Computed values

CsCdAuS2 [Cmme] by G0W0@r2SCAN (with r2SCAN's spin-orbit coupling added) => computed spin-orbit-corrected G0W0 minimum direct gap 3.67 eV, computed Eg,dir − Eg (G0W0+SOC) 0.14 eV
IrS4 [C2/m] by G0W0@r2SCAN (with r2SCAN's spin-orbit coupling added) => computed spin-orbit-corrected G0W0 minimum direct gap 2.01 eV, computed Eg,dir − Eg (G0W0+SOC) 0.02 eV
tetragonal perovskite SrTaO2N by G0W0@r2SCAN (with r2SCAN's spin-orbit coupling added) => computed spin-orbit-corrected G0W0 minimum direct gap 2.07 eV, computed Eg,dir − Eg (G0W0+SOC) 0.00 eV
AgSbBr4 [P2/c] by G0W0@r2SCAN (with r2SCAN's spin-orbit coupling added) => computed spin-orbit-corrected G0W0 minimum direct gap 3.46 eV, computed Eg,dir − Eg (G0W0+SOC) 0.00 eV